Q: What does GGA-PBEsol give for BaPb2F5I in P4/nmm?
A: The calculated electronic band gap is 2.89 eV.

Q: What does r2SCAN+rVV10 give for Co4Ni3 (100) in Immm (3.6 Å film)?
A: The density of states within about 0.2 eV of the Fermi energy is 0.795 states/eV per atom, the spin polarisation near the Fermi level is -67.51 % and the largest on-site spin moment is 2.142 Bohr magnetons.

Q: What does r2SCAN+rVV10 give for the (11-20) surface of YAgOSe in R-3m (7.9 Å film)?
A: The E_vac − E_CBM is 3.82 eV.

Q: What does r²SCAN give for Pd substituting for Cu (site 2 of 2) in La2Cu3Ga in Fmmm (5.56% Pd)?
A: The a is 7.942 Å, the b lattice parameter is 8.656 Å, the cell length c is 15.13 Å, the average distance from the impurity site to the 3 nearest atoms is 2.584 Å and the relative change in volume per atom is 0.198 %.

Q: What does mBEEF give for Ag3Br2Cl2 (100) in P-1 (7.8 Å film) (remark: doubtful: it includes the strain energy of another functional's geometry)?
A: The specific surface energy is 0.14 J m-2.

Q: What does TM give for Cu substituting for Ni in Sc3Ni2Ga in P4/mmm (1 in 8) (remark: doubtful: it includes the strain energy of another functional's geometry)?
A: The ΔE_sub is 0.38 eV.

Q: What does RPA@r2SCAN give for Fe4SiGe3 in Im-3m?
A: The E_f is 0.02 eV atom⁻¹.

Task: estimate the r²SCAN result for a Cd-on-Ga substitution (Cd_Ga) (next to 1 Ga and 3 Se) in a sheet of Ga3TeSeS (1 in 18) (remark: doubtful: the k-mesh, or the interpolation on it, may be too coarse).
Answer: a 3.763 Å, b lattice parameter 19.98 Å, separation of the outermost nuclei along the surface normal 5.271 Å, average distance from the impurity site to the 4 nearest atoms 2.638 Å and ΔA_atom/A_atom -0.844 %